{"compound": "C1 Mo1", "space_group": "P-6m2", "system": "Ge solute, chemical-potential range limited by precipitation of the pure elements or by vacancies forming spontaneously, without other compounds as competing phases", "method": "PBEsol on r2SCAN geometries", "remark": "the same calculation in r2SCAN missed its lab check", "equilibrium E_a for C-vacancy-assisted diffusion from the ground-state site, Mo-rich [eV]": 4.17, "equilibrium activation energy for diffusion by the C vacancy mechanism, relative to its most stable site (C-rich limit) [eV]": 4.62}